Calculated properties

HSE03 predicts that As1 Fe4 Sb1 (space group Imma, no. 74) has a magnetization M of 2.0 Bohr magnetons per atom.

DFT-PBEsol predicts that Al3 Li2 Ni1 Y3 (space group P-62m, no. 189) has a magnetization M of 0.0 Bohr magnetons per atom.